{"compound": "Al(CH3)3F/Mo(111)", "method": "rev-vdW-DF2", "remark": "some starts fell apart, so it may be short-lived", "total net Bader charge summed over the adsorbate atoms [e]": -0.72, "ΔΦ (after minus before adsorption) at one adsorbate per 1.2 nm² [eV]": 0.07, "highest harmonic vibrational frequency of the adsorbate [cm-1]": 3008}